{"formula": "deprotonation of aqueous [Ga(NH2OH)(H2O)5]³⁺ to give [Ga(NH2OH)(OH)(H2O)4]²⁺ and H⁺", "case": "ligand, in any protonation state: hydroxylamine", "xc": "r2SCAN-D4/SMD//B3LYP-D4 with no outer waters and a literature proton hydration energy", "remark": "the same calculation in ωB97M-V/SMD missed its lab check; the method's mean absolute error on like measurements is 4.0 log units", "ionisation constant pKa at 25 °C": -3.5}
{"formula": "aqueous-phase deprotonation step [SnCl(OH)3(H2O)2] → [SnCl(OH)4(H2O)]⁻ + H⁺", "xc": "PBE0-D3(BJ)/SMD//B3LYP-D4 with no outer waters and a literature proton hydration energy", "remark": "the same calculation in ωB97M-V/SMD missed its lab check; the method's mean absolute error on like measurements is 4.1 log units", "ionisation constant pKa at 25 °C": 6.2}
{"formula": "aqueous equilibrium [In(C10H12N2O8)(H2O)2]⁻ ⇌ [In(C10H12N2O8)(OH)]²⁻ + H2O + H⁺", "case": "ligand, in any protonation state: ethylenediaminetetraacetate", "xc": "LC-ωPBE-D3(BJ)/SMD//B3LYP-D4 with no outer waters and a literature proton hydration energy", "remark": "the same calculation in ωB97M-V/SMD missed its lab check; the method's mean absolute error on like measurements is 4.1 log units", "ionisation constant pKa at 25 °C": 7.9}
{"formula": "solution-phase equilibrium [FeF(H2O)5]⁺ ⇄ [FeF(OH)(H2O)4] + H⁺ (solvent: water)", "xc": "LC-ωPBE-D3(BJ)/SMD//B3LYP-D4 with no outer waters and a literature proton hydration energy", "remark": "the same calculation in ωB97M-V/SMD missed its lab check; the method's mean absolute error on like measurements is 4.1 log units", "ionisation constant pKa at 25 °C": 12.3}
{"formula": "aqueous-phase deprotonation step [Ge(C6H6O7)(OH)2(H2O)] → [Ge(C6H5O7)(OH)2(H2O)]⁻ + H⁺", "case": "ligand, in any protonation state: citrate", "xc": "r2SCAN-D4/SMD//B3LYP-D4 with no outer waters and a literature proton hydration energy", "remark": "the same calculation in ωB97M-V/SMD missed its lab check; the method's mean absolute error on like measurements is 4.0 log units", "ionisation constant pKa at 25 °C": -3.0}
{"formula": "deprotonation of [Cu(C2O4)(H2O)4] in water to give [Cu(C2O4)(OH)(H2O)2]⁻, H2O and H⁺", "case": "ligand, in any protonation state: oxalate", "xc": "ωB97M-V/SMD//B3LYP-D4 with no outer waters and a literature proton hydration energy", "remark": "this method missed its lab check; the method's mean absolute error on like measurements is 4.1 log units", "ionisation constant pKa at 25 °C": 6.9, "ΔrG° at 25 °C [kJ mol⁻¹]": 39.3}
{"formula": "reaction [ZnF3(H2O)2]⁻(aq) ⇌ [ZnF3(OH)(H2O)]²⁻(aq) + H⁺(aq)", "xc": "r2SCAN-D4/SMD//B3LYP-D4 with 12 explicit outer waters", "remark": "the same calculation in ωB97M-V/SMD missed its lab check; the method's mean absolute error on like measurements is 2.6 log units", "ionisation constant pKa at 25 °C": 8.5}
{"formula": "deprotonation of aqueous [Ce(H2O)8]³⁺ to give [Ce(OH)(H2O)7]²⁺ and H⁺", "xc": "PBE0-D3(BJ)/SMD//B3LYP-D4 with no outer waters and a literature proton hydration energy", "remark": "the same calculation in ωB97M-V/SMD missed its lab check; the method's mean absolute error on like measurements is 4.1 log units", "ionisation constant pKa at 25 °C": 9.1}